[DD-PBE0 on HSE06 geometries] diamond-cubic Ge in Fd-3m, Bi on Ge's site next to C on Ge's site, at the measured lattice, charge 0, spin 1/2, about C3v symmetry, nucleus: Ge with 4 Ge at 2.45 Å, 10.5 Å from the atom with the most spin, mean of 3 alike (remark: the isotropic part lacks core polarization): a_iso(⁷³Ge) = -8.04 MHz, anisotropic ⁷³Ge hyperfine coupling constant b (A∥ = a + 2b) = -0.22 MHz
[PBEsol on HSE06 geometries] alpha-quartz germania, Y dopant on a Ge site neighboring a F dopant on an O site, charge +1, spin 1/2, about C1 symmetry, nucleus: Ge with 4 O at 1.71 to 1.77 Å, 4.03 Å from the atom with the most spin (remark: the isotropic part lacks core polarization): a_iso(⁷³Ge) = 3.35 MHz, anisotropic ⁷³Ge hyperfine coupling constant b (A∥ = a + 2b) = -0.11 MHz